Computed values

According to CHGNet 0.3.0 (machine-learned potential), A15 V3Sn ((001) in-plane biaxial strain of +0.5%) has a lowest optical phonon at the zone centre (negative if imaginary) of 84.36 cm⁻¹.

According to r2SCAN meta-GGA, PbGeSi (C2/m) (remark: metallic, and in good metals electrons carry most of the heat; the lattice part leaves out scattering by electrons, so may be too high) has a lowest optical phonon at the zone centre (negative if imaginary) of 37.18 cm⁻¹, a mean lattice thermal conductivity at 300 K of 12.88 W/(m K) and a mean lattice thermal conductivity at 300 K with a single isotope of each element of 13.12 W/(m K).